When Zr-site Ir in ZrN (Fm-3m) (rich limits set by the pure elements or spontaneous vacancies, ignoring other compounds) is calculated with RPBE on r2SCAN geometries (remark: not checked against measurements), the heat of solution of bulk iridium at the Zr-rich limit is 4.77 eV and the heat of solution of bulk iridium at the N-rich limit is 2.80 eV.
When MoH2Cp2 adsorbed on Si-terminated tetragonal MoSi2(112) precovered with 3.0 (Cp) per nm² (1.65 nm² cell) is calculated with rev-vdW-DF2 (remark: the search may have missed a lower arrangement of the layer), the nearest surface Si distance from adsorbate H is 1.80 Å, the longest Mo-C bond length in the adsorbate is 2.33 Å, the max. C-C bond length (adsorbate) is 1.44 Å and the longest Mo-H bond length in the adsorbate is 1.82 Å.
When an O atom (of a hydroxyl; neighbours Ga at 1.89 Å (which has 5 O), In at 2.27 Å (6 O), Ga at 2.31 Å (5 O); H at 1.002 Å; 1.0 Å from the defect) at interstitial H (charge +1; as a hydroxyl; nearest metals Ga at 2.5 Å, Ga at 2.6 Å, Ga at 2.7 Å, In at 2.8 Å and Zn at 2.8 Å) in amorphous InGaZnO4 quenched at 270 K/ps (1 eV broadening, energy scale calibrated to ZnO's measured peak) is calculated with r2SCAN with half a core hole (remark: not checked against measurements; a learned potential made the glass), the absolute height of the 1st of 2 peaks in the oxygen K-edge absorption spectrum is 0.94 Mb and the O K-edge XANES peak height (absolute cross section, 2nd of 2 peaks) is 1.69 Mb.
When the etch step (*O)SiF3 + HF(g) + NH3(g) → *OH + NH3(g) + SiF4(g) (HF breaking the last Si-O back bond, with NH3 as the proton's relay) on hydroxylated (101) face of α-cristobalite (SiO2) bearing 4.9 Q³ silanols per nm² (1.63 nm² cell) is calculated with HSE06-D3(BJ)//r2SCAN+rVV10 with a CCSD(T) cluster correction (remark: r2SCAN+rVV10 missed its lab check on barriers; a barrierless path may exist; a higher saddle may lie on the way; a lower path may exist; the saddle covers only a later part of the step; the saddle covers only part of the step), the reverse barrier height (from an intermediate state) is 0.47 eV.
We ran TASK on an O vacancy near the interface of HfO2/SiO2 on the Si(001) substrate (4.6 Å into the amorphous HfO2 from interface 3, the second interface of SiO2 with HfO2, at a site bonded to 3 Hf) (remark: one site in one model; includes a wider rearrangement of the stack; not converged with the cell's size; a lower structure may be missing; the same calculation in HSE06 missed its lab check) and found that its ε(+2/0) − E_VBM, Si is 0.47 eV.
We ran harmonic transition-state theory on RPBE//rev-vdW-DF2 on the reaction TiCpCl3* + Si* → TiCpCl2* + SiCl* on Si-terminated TiSi(210) (axes b < c < a) (remark: the saddle is only one stage's, and another may be higher; DFT didn't follow the whole path) and found that its base-10 logarithm of the per-site forward rate constant in s⁻¹ at 200 °C and unit coverages is 6.5, its base-10 logarithm of the per-site forward rate constant in s⁻¹ at 300 °C and unit coverages is 7.5, its base-10 logarithm of the per-site forward rate constant in s⁻¹ at 400 °C and unit coverages is 8.2 and its log10 of the reverse rate constant in s⁻¹ at 300 °C, per site at unit coverages is 5.9.
We ran harmonic transition-state theory on RPBE//rev-vdW-DF2 on the reaction Ru(dmbd)(CO)3* → Ru(CO)3* + dmbd* on Ru(10-15) precovered with 1.2 dmbd per nm² (1.69 nm² cell, dmbd: 2,3-dimethylbutadiene) (remark: may be too fast, as any rise to the separated fragments isn't counted) and found that its log10(s_r) at 300 °C, with s_r the reactive sticking coefficient without blocking by the layer is -2.5.
We ran DFT (PBEsol) on 1L CuGaP2S6 (CuInP2S6 prototype) (in a form with the mobile ion in the middle plane, moved towards the other metal, on the polar form's lattice) (remark: not checked against measurements) and found that its relative energy with respect to the polar structure is 179.28 meV per 10-atom cell.